Computed values

SnSb2Te4 in #166, nanosheet, layer count 2 / r2SCAN+rVV10 / electron affinity 4.2 eV
rock-salt LiCl in Fm-3m, (001) surface, 5.1 Å film / PBEsol / electron affinity 1.3 eV
ordered In0.5Al0.5P0.5As0.5(11-20) surface in #160, 10.1 Å thin film / r2SCAN / electron affinity 4.3 eV
AlBN2, nanosheet / HSE06 / electron affinity 1.7 eV
ordered Si0.5Ge0.25Sn0.25(11-20) surface in #156, 4.1 Å thick hydrogen-passivated film / r2SCAN / electron affinity 2.6 eV
θ-alumina(100) surface in #12, 17.3 Å thin film / HSE06@PBE / electron affinity 2.1 eV [expt.: Al2O3 (phase not stated): electron affinity 1.92 eV]
magnesium titanate, nanosheet / r2SCAN+D3(BJ)-ATM / electron affinity 1.4 eV
tetragonal tungsten trioxide(100) surface in #130, 13.4 Å thin film / PBE / electron affinity 7.6 eV [expt.: WO3 (P21/c): electron affinity 6.4 eV]
PbZnO2 in #99, nanosheet, layer count 2 / r2SCAN (remark: doubtful) / electron affinity 2.8 eV
Sb2SeTe2 in #160, nanosheet, layer count 2 / PBE+D3 (remark: doubtful) / electron affinity 4.7 eV
Li2CuAlAs2(11-20) surface in #160, 8.3 Å thin film / PBEsol / electron affinity 3.4 eV
GaAlO3(11-20) surface in #148, 4.9 Å thin film / r2SCAN / electron affinity 4.3 eV
SnPbO2 in #129, nanosheet, layer count 3 / HSE06@PBE (remark: doubtful) / electron affinity 2.3 eV
1T-PtSe2 in P-3m1, sheet, 2 layers / LDA / electron affinity 4.9 eV
HgCd2S2Se(11-20) surface in #156, 6.4 Å thin film / r2SCAN / electron affinity 4.3 eV
Na2LiGaAs2(110) surface in #64, 4.6 Å thin film / HSE06@PBE / electron affinity 2.8 eV
Zr2SnPtS8 in #12, nanosheet, 1-layer / optB88-vdW / electron affinity 5.7 eV
CuPt-ordered In2AsSb in R3m, (11-20) surface, 4.5 Å film / PBEsol / electron affinity 3.7 eV
SnSi2CGe2(100) surface in #44, 3.6 Å thin film / PBEsol / electron affinity 4.0 eV
zirconium oxysulfide(001) surface in #198, 8.5 Å thin film / HSE06@PBE / electron affinity 2.2 eV
indium monotelluride in #194, nanosheet, layer count 2 / r2SCAN+rVV10 / electron affinity 4.0 eV
w-BN in P63mc, (10-10) surface, 8.8 Å film / vdW-DF2 / electron affinity 2.7 eV [expt.: BN (cubic, F-43m): electron affinity -0.3 eV]
6H-zinc sulfide(10-10) surface, 4.4 Å thin film / LDA / electron affinity 4.3 eV [expt.: ZnS (phase not stated): electron affinity 3.9 eV (300 K)]
lanthanum yttrium oxide(11-20) surface in #156, 5.7 Å thin film / PBE0@PBE / electron affinity 0.8 eV